Computed values

- Zn4SiGe3N8 in P1: LDA avg. distance from Si to its 4 NNs 1.751 Å
- SnSiO4 in P21: PBEsol avg. distance from Si to its 4 NNs 1.634 Å